First-principles data

[r2SCAN] LiGaSi [F-43m, #216], 600 K: median free path (heat carriers) = 32 nm, median speed (heat carriers) = 3.3 km/s, median lifetime (heat carriers) = 6.8 ps
[r²SCAN+rVV10] Ca4Bi2Te [I-42d], at 600 K: median free path (heat carriers) = 13 nm, median speed (heat carriers) = 1.9 km/s, median lifetime (heat carriers) = 5.8 ps
[r²SCAN+U] BiNiSbO6 [P42nm], at 600 K: median free path (heat carriers) = 32 nm, median speed (heat carriers) = 3.1 km/s, median lifetime (heat carriers) = 9.1 ps
[r2SCAN] CaZnSbF [P4/nmm, #129], 300 K: median free path (heat carriers) = 7.0 nm, median speed (heat carriers) = 2.1 km/s, median lifetime (heat carriers) = 3.6 ps
[r2SCAN] beta-Ca2SiO4 [P21/c], at 300 K: median free path (heat carriers) = 13 nm, median speed (heat carriers) = 3.7 km/s, median lifetime (heat carriers) = 3.0 ps
[r2SCAN] Bi4O3(BO3)2 [P21/c, #14], 300 K: median free path (heat carriers) = 10 nm, median speed (heat carriers) = 1.8 km/s, median lifetime (heat carriers) = 5.9 ps
[r2SCAN] RbYO2 [R-3m], at 300 K: median free path (heat carriers) = 15 nm, median speed (heat carriers) = 3.0 km/s, median lifetime (heat carriers) = 6.6 ps
[r2SCAN] CaSeO4 [Cmce], at 300 K: median free path (heat carriers) = 18 nm, median speed (heat carriers) = 2.9 km/s, median lifetime (heat carriers) = 5.7 ps